First-principles data

compound & symmetry & system & functional & remark & result \\
\hline
CaHgBr2 & R-3m & (11-20) surface, 10.4 Å film & HSE12s+SOC & doubtful: the result may owe much to the strain of another method's geometry & calculated minimum vertical band gap 2.740 eV \\
Na$_{2}$Tl$_{3}$Br$_{5}$ & C2/m & - & HSE03 & - & calculated minimum vertical band gap 3.509 eV; hole effective mass (harmonic mean over directions) 1.107 mₑ \\
VOF$_{3}$ & Cmc2$_{1}$ & 2D form, 1 layer thick & r2SCAN+D3(BJ) & - & calculated minimum vertical band gap 3.523 eV \\
MgNiO$_{3}$ (100) & Pnma & film thickness 10.2 Å & HSEsol & - & calculated minimum vertical band gap 1.149 eV \\
RbKC$_{2}$ (010) & Pnma & film thickness 8.6 Å & HISS & - & calculated minimum vertical band gap 4.097 eV \\
InAlO$_{3}$ & Pnma & - & rSCAN & - & calculated minimum vertical band gap 3.271 eV \\
AuPS2 & Pm & sheet, 3 layers & HSEsol & - & calculated minimum vertical band gap 1.369 eV \\
ScZrTaO6 & P42nm & (100) surface, 4.8 Å film & HISS+SOC & - & calculated minimum vertical band gap 6.398 eV \\
NaScGe₂O₆ pyroxene & - & - & BEEF-vdW & - & calculated minimum vertical band gap 4.005 eV \\
TaMoReSe$_{6}$ & Cm & 2D form, 2-layer-thick film & HSE06+D3 & - & calculated minimum vertical band gap 1.468 eV \\
Ga2SeS & Pm & - & r2SCAN+D3(BJ) & - & calculated minimum vertical band gap 1.713 eV \\
YScInN$_{3}$ (001) & P4/nmm & film thickness 13.9 Å & HSE06 & - & calculated minimum vertical band gap 1.479 eV \\
Al2S2Se & C2/m & sheet, 2 layers & LDA & - & calculated minimum vertical band gap 2.200 eV \\
Ca$_{3}$InN$_{3}$ (001) & Cmcm & film thickness 5.0 Å & r2SCAN+rVV10 & - & calculated minimum vertical band gap 0.785 eV \\
AgIn$_{2}$PSe$_{2}$ (100) & I$\bar{4}$m2 & film thickness 8.4 Å & PBEsol & doubtful: the gap is so narrow that the bands may be crossed or inverted & calculated minimum vertical band gap 0.019 eV \\
SrCaGe (100) & P4/nmm & film thickness 17.1 Å & PBEsol & - & calculated minimum vertical band gap 0.208 eV \\
AlGeP & P3m1 & (11-20) surface, 3.9 Å film & PBEsol & - & calculated minimum vertical band gap 1.151 eV \\
In$_{8}$Te$_{2}$Se$_{3}$S$_{3}$ & Cm & 2D form, 2-layer-thick film & HISS & - & calculated minimum vertical band gap 1.976 eV; hole effective mass (harmonic mean over directions) 0.317 mₑ \\
ZnAlAsSe (11$\bar{2}$0) & R3m & film thickness 6.0 Å & TASK & - & calculated minimum vertical band gap 1.853 eV \\
K$_{6}$AsBi (11$\bar{2}$0) & P$\bar{6}$m2 & film thickness 8.9 Å & HSE06 & doubtful: the gap is so narrow that the bands may be crossed or inverted & calculated minimum vertical band gap 0.110 eV \\
TiSnS$_{3}$Se & Pm & - & HSE06+D3 & - & calculated minimum vertical band gap 1.224 eV \\
BaCaTe4 & P4/nbm & (100) surface, 10.3 Å film & GW (G0W0 from PBEsol) & - & calculated minimum vertical band gap 2.420 eV \\
GaSF & Pnnm & sheet, 1 layer & HISS & - & calculated minimum vertical band gap 5.662 eV; hole effective mass (harmonic mean over directions) 0.469 mₑ \\
Cs$_{2}$AgVS$_{4}$ (010) & Fddd & film thickness 13.9 Å & HSE06 & - & calculated minimum vertical band gap 2.127 eV \\